DFT results

bare TiN(100) surface, reaction Ru(EtCp)2 → C14H17Ru* + H* (by C-H scission, on the surface's metal atoms; Ru(EtCp)2 = bis(ethylcyclopentadienyl)ruthenium) at a full inhibitor layer of p-toluidine (bound by toluidine → C7H8N* + ½ H2; 5.6 per nm²), less one molecule per cell,, in-plane cell area 1.78 nm², pressure of the gas 10 Pa by transition-state theory on rev-vdW-DF2//r2SCAN+rVV10 (remark: not checked against measurements; from a constrained structure, not a true saddle; with estimated vibrations) -> Arrhenius activation energy of the reaction from the adsorbed state at 250 °C 4.15 eV, log10 of the forward rate constant from the adsorbed state (s⁻¹) at 250 °C -26.5, log10 of the reaction probability per impingement at T = 250 °C -39.6